Computed values

Within rev-vdW-DF2//r2SCAN+rVV10, the reaction Al* + F* + H(Me2amd)(g) → Al(Me2amd)* + HF(g) (Me2amd = N,N'-dimethylacetamidinate) at a top Al atom (originally bonded to 5 F) on α-AlF3(01-12) (CN = 5 site) (surface area of 1.92 nm² per cell) (remark: not checked against measurements) is found to have a reaction energy of the ligand's uptake of -0.85 eV.
Within RPBE//r2SCAN+rVV10, the reaction Hf(CO)* + CO(g) → Hf(CO)2* at a top Hf atom (originally bonded to 6 F) on HfF4 (100) (surface area of 1.52 nm² per cell) (remark: not checked against measurements) is found to have a reaction energy of the ligand's uptake of 0.36 eV.